crystal & space group & case & theory & remark & result \\
\hline
La:ZrO$_{2}$, tetragonal P42/nmc, 6.25% cation-site substitution with 1.56% compensating and 1.56% additional uncompensated O-site vacancies & - & stress-free, one quasi-random Zr30La2O62 cell & r2SCAN+rVV10 & - & mean Bader charge of La 2.15 e; mean Bader charge of Zr 2.65 e; mean Bader charge of O -1.35 e \\
monoclinic hafnia & - & Mo interstitial ($\mathrm{Mo_{i}}$), charge +3, spin 1/2, about C1 symmetry, nucleus: Mo with 7 O at 2.03 to 2.29 Å and 1 Hf at 2.50 Å, part of the defect and with the most spin & PBEsol on HSE06 geometries & - & net spin on the atom (in its Voronoi cell) 0.617 electrons \\
clean W(100) & - & one impact of a neutral 15 eV He atom, incident along the normal, on a line that passes 1.87 Å from W at the top and 0.60 Å from W 1.5 Å below the top, slab at 0 K & r2SCAN molecular dynamics & not checked against measurements; one trajectory, not a mean & exit angle of the reflected He (from the normal) 29 degrees; scattering angle of the reflected He (from its incident direction) 151 degrees \\
clean Cu(111) & - & ordered monolayer of the phosphonic acid C11H23O3P (R-PO(OH)2 → RPO3H* + ½ H2, R = undec-10-enyl), 3.64 molecules per nm², 1 per cell & optB88-vdW on rev-vdW-DF2 geometries & not checked against measurements & reaction energy per molecule (from the uncoated surface and the gas, negative if favourable) -2.58 eV \\
initially unpassivated iridium (111) surface with bromine adsorbed to an areal density of 5.2 atoms/nm² & - & removal of one surface atom as Ir(g), 0.76 nm² cell & r2SCAN+rVV10 & not checked against measurements; an upper bound & removal energy (at the easiest site found, with any ligands taken from the surface) 8.29 eV \\
cubic niobium & Im-3m & in shear on (110) along [1-11], other stresses relaxed & r2SCAN & the structure may change to another form before the highest stress & strain energy (at 17.5% shear strain) 55.0 meV/atom; strain energy (at 21% shear strain) 82.0 meV/atom; strain energy (at 22.8% shear strain) 96.2 meV/atom; strain energy (at 24.5% shear strain) 110.0 meV/atom \\
Au(111) with its terrace covered by 0.9 Cl per nm² & - & etch step *Au + *Cl → AuCl(g) (the Au is an adatom, and takes Cl from the terrace), 1.16 nm² cell & transition-state theory on r2SCAN+rVV10 & not checked against measurements; a higher saddle may lie on the way; the products lie above the transition state & log10 of the rate constant of crossing the barrier in s⁻¹ (25 °C) 11.8; log10 of the rate constant of crossing the barrier in s⁻¹ (250 °C) 12.1; log10 of the rate constant of crossing the barrier in s⁻¹ (600 °C) 12.2 \\
Al(N(CH$_{3}$)$_{2}$)3 adsorbed on Al/Co-terminated CoAl(110) & - & - & rev-vdW-DF2 & this method missed its lab check & adsorption energy (negative if bound) -2.55 eV; formation energy (against Al(s), CH4(g), NH3(g) and H2(g)) 2.42 eV \\
corundum (aluminum oxide) & - & H–Si complex ($\mathrm{H_{i}}$–$\mathrm{Si_{Al}}$), in its lowest form at each charge & HSE06 & not checked against measurements & relaxation volume (charge 0) 6.4 Å³; slope of the formation energy with tensile biaxial strain in the (001) plane (charge 0) -296 meV/%; slope of the formation energy with tensile strain under uniaxial stress along [100] (charge 0, minimum over orientations) -208 meV/%; slope of the formation energy with tensile strain under uniaxial stress along [100] (charge 0, maximum over orientations) -41 meV/% \\
orthorhombic TiAl$_{2}$ & Cmmm & 0.2 at.% excess Al, with the a axis shorter than b & r2SCAN + transition-state theory with r2SCAN vibrations & this method missed its lab check on diffusion in compounds; a lower path may exist & Arrhenius activation energy at 300 °C of the net-transport (not tracer) diffusivity of Al (along a) 3.09 eV; log10 of the net-transport (not tracer) diffusivity of Al in cm²/s at 100 °C (along a) -42.9; log10 of the net-transport (not tracer) diffusivity of Al in cm²/s at 300 °C (along a) -29.3; log10 of the net-transport (not tracer) diffusivity of Al in cm²/s at 400 °C (along a) -25.2; prefactor of the net-transport (not tracer) diffusivity of Al (along a) 0.007 cm²/s; activation volume of the net-transport (not tracer) diffusivity of Al (along a) 0.99 atomic volumes \\
Ru & P63/mmc & adsorbed atomic N on the (0001) surface, unreconstructed, with the B step (close-packed, with a triangular microfacet), on the vicinal (01-19) surface with terraces 10.5 Å wide on average, between A and B steps in turn, one N per 8.1 Å of step, with N at the step, bonded to 1 Ru of the terrace, 1 Ru of the step's edge and 2 Ru of the step's foot & PBEsol & - & height above the unrelaxed step edge -0.79 Å; offset from the unrelaxed step edge towards the lower terrace 1.68 Å; shortest N-Ru distance 1.95 Å \\
hydroxylated wurtzite ZnO(0001) (5.6 bridging OH/nm²) & - & surface Zn atom (bonded to 3 O, and to N of the adsorbate; 0.7 Å below the adsorbate-free surface's top heavy atom) beside the adsorbed product of the step O-H* + Hf(NMe2)4 → O-Hf(NMe2)3* + HNMe2, coverage 0.92 per nm² & r2SCAN ΔSCF on r2SCAN+rVV10 geometries & its lab check passed, but had no case like this; the slab has an unscreened polarization field; the product may have lower forms & final-state (screening) part of the Zn 2p3/2 shift (relative to the substrate's own line) 0.32 eV \\
α-cristobalite SiO$_{2}$(101) surface with 4.9 single silanol groups per nm² & - & band of the Si-O stretch of OH bonded to Si (mixed with the bend of OH bonded to Si; motion of the slab's own bonds; one mode per cell) at the reacting site before the step Hf-O-H* + SiH3(NiPr2) → Hf-O-SiH3* + HNiPr2 (earlier: HfCl4 binds at O-H and loses Cl as HCl, then H2O replaces the grafted group's Cl with OH, releasing HCl (three times)), 1.6 nm² cell & rev-vdW-DF2 & such values missed their lab check in r2SCAN+rVV10 & harmonic wavenumber 911 cm-1 \\
beta-silicon nitride & - & H–vacancy complex ($\mathrm{H_{i}}$–$\mathrm{V_{Si}}$), charge -3 & r2SCAN & such values missed their lab check; the frozen core may make Si's shifts 10 to 20% too large & initial-state Si 2p binding-energy shift from the perfect crystal (one atom 2.6 Å from the defect's centre) -1.45 eV; initial-state Si 2p binding-energy shift from the perfect crystal (one atom 2.7 Å from the defect's centre) -1.52 eV; initial-state Si 2p binding-energy shift from the perfect crystal (mean over 2 atoms 2.9 Å from the defect's centre) -2.35 eV; initial-state Si 2p binding-energy shift from the perfect crystal (mean over 2 atoms 3.1 Å from the defect's centre) -2.22 eV; initial-state Si 2p binding-energy shift from the perfect crystal (mean over 2 atoms 3.2 Å from the defect's centre) -2.30 eV \\
isolated neutral Tc–Cs diatomic system & - & lowest electronic state found, relative to the separate atoms & scalar-relativistic LDA & not checked against measurements & interaction energy (1.4 Å apart) 48.05 eV; interaction energy (1.5 Å apart) 30.91 eV; interaction energy (1.6 Å apart) 19.36 eV; interaction energy (1.8 Å apart) 6.449 eV; interaction energy (2 Å apart) 1.129 eV; interaction energy (2.2 Å apart) -0.705 eV \\
tetragonal molybdenum disilicide & I4/mmm & freestanding (110) thin film (t = 0.68 nm), 3 atomic layers, 300 K, current along [1-1-1] & PBEsol + non-self-consistent spin-orbit coupling on rescaled r2SCAN geometries & not checked against measurements & ballistic conductance per width (Fermi level shifted by -0.2 eV) 6.47 G₀/nm; ballistic conductance per width (Fermi level shifted by -0.1 eV) 5.63 G₀/nm; ballistic conductance per width (Fermi level shifted by +0.1 eV) 4.50 G₀/nm; ballistic conductance per width (Fermi level shifted by +0.2 eV) 3.70 G₀/nm \\
amorphous indium gallium zinc oxide with an atomic ratio of In:Ga:Zn = 3:1:1 & - & O atom (bonded to 2 In and 2 Ga; 3.82 Å from the defect) at interstitial H (charge +1; as a hydroxyl; nearest metals Zn at 2.4 Å, Zn at 2.4 Å, In at 2.6 Å, Zn at 2.8 Å and Zn at 2.9 Å) & r2SCAN & such values missed their lab check; a learned potential made the glass & quadrupole coupling C_Q of ¹⁷O 3.67 MHz; field-gradient asymmetry η 0.26 \\
electron-impact ion-pair formation from gas-phase GeH$_{4}$ giving GeH$_{3}$⁺ and H⁻ & - & - & B2GP-PLYP-D3(BJ)//ωB97X-D3(BJ) & not checked against measurements & thermochemical threshold energy at 0 K 10.91 eV \\
dissociative attachment process e + SiHClBr → Br + SiHCl⁻ in the gas phase & - & - & r2SCAN-D4//ωB97X-D3(BJ) & not checked against measurements & thermochemical threshold energy at 0 K 1.65 eV \\
amorphous In-Ga-Zn oxide (In:Ga:Zn = 2:1:1) & - & Zn atom (bonded to 4 O; 3.69 Å from the defect) at interstitial H (charge -1; as H on metal; nearest metals In at 1.7 Å, Zn at 2.3 Å, Ga at 3.0 Å, In at 3.4 Å and In at 3.4 Å) & r2SCAN & such values missed their lab check; a learned potential made the glass; usually not the lowest form at this charge & quadrupole coupling C_Q of ⁶⁷Zn -23.9 MHz; field-gradient asymmetry η 0.49 \\
clean NiSi(010) surface (indexed in Pnma with b as the shortest axis) & - & surface Ni atom (bonded to 4 Si, and to Cl and Zr of the adsorbate; level with the adsorbate-free surface's top heavy atom; one of 2 alike) beside intact adsorbed ZrCl4, coverage 0.89 per nm² & PBEsol ΔSCF on r2SCAN+rVV10 geometries & its lab check passed, but had no case like this; the thin slab distorts; the surface is metastable, as it has a lower form; its calibration, in a metal, may not carry over; a bond of the surface opens & core-level Ni 2p3/2 binding energy (from the Fermi level, calibrated to one measured line) 852.75 eV \\
molecular N$_{2}$ at an interstitial site in a-InGaZnO$_{4}$ with a reduced density of 4.75 g/cm³ & - & at a site beside a void where it rests at charge 0 as an N2 molecule, with N bonded to no metal, and N bonded to no metal, Fermi level at the conduction band minimum, against N2 gas & HISS & a learned potential made the glass; not checked against measurements; without dispersion; one site in one model & formation energy (charge 0) -0.06 eV \\
F_i at the Σ5 (210)[001] STGB in NiAl (CsCl type) & - & 5.45 solute atoms per nm² & r2SCAN & the solute changed the boundary's structure & shortest F-Al distance 1.92 Å; Bader charge of the F solute -1.05 e; expansion normal to the boundary, relative to the clean one 0.59 Å \\
gas-phase dissociative ionization e⁻ + GaMe2(OH) → GaMe2 + OH⁺ + 2 e⁻ & - & - & ωB97M-V//ωB97X-D3(BJ) & not checked against measurements & thermochemical threshold energy at 0 K 17.62 eV \\